{"compound": "Cu₂BeO₃ (copper beryllium oxide)", "space_group": "I4̄m2", "method": "hybrid DFT (HSE06)", "volume [Å³ per atom]": 9.4}